With r²SCAN-L, we obtain for orthorhombic Ca2IrO3 [No. 71] a density of electronic states g(E) within roughly 0.2 eV on either side of the Fermi level of 0.398 states/eV per atom.
With TPSS, we obtain for InGa3NSb3 [Cm] a density of electronic states g(E) within roughly 0.2 eV on either side of the Fermi level of 0.375 states/eV per atom.
With DFT-HSE06, we obtain for orthorhombic AgGe2SiP4 [No. 42] a density of electronic states g(E) within roughly 0.2 eV on either side of the Fermi level of 0.131 states/eV per atom.
Calculations on monoclinic InGaB2P3Sb [No. 8] with r²SCAN-L yield a density of electronic states g(E) within roughly 0.2 eV on either side of the Fermi level of 0.104 states/eV per atom.